DFT results

low-density non-crystalline InGaZnO4 (mass density 5.53 g/cm³), Zn atom (bonded to 5 O; 2.91 Å from the defect) at interstitial H (charge -1; as a hydroxyl; nearest metals Zn at 2.3 Å, In at 2.6 Å, Zn at 2.9 Å, In at 2.9 Å and Ga at 2.9 Å) by HSE06 on r2SCAN geometries (remark: such values missed their lab check; a learned potential made the glass; metals trap two of the electrons, and in HSE06 such forms are almost never as stable as charge +1) => QCC C_Q for Zn-67 8.4 MHz